Computed values

Calculations on ordered Cs₀.₇₅Rb₀.₂₅Br (Cmmm, no. 65) with r2SCAN+rVV10 yield a mean Bader atomic volume of cesium of 40.7 Å3, a mean Bader atomic volume of rubidium of 30.9 Å3 and a mean Bader atomic volume of bromine of 48.8 Å3.

With r2SCAN, we obtain for BaCu2Zn (R3m) a dNN(Cu–Cu) of 2.49 Å, a Cu–Zn nearest-neighbor distance of 2.51 Å and a Ba–Cu nearest-neighbor distance of 3.17 Å.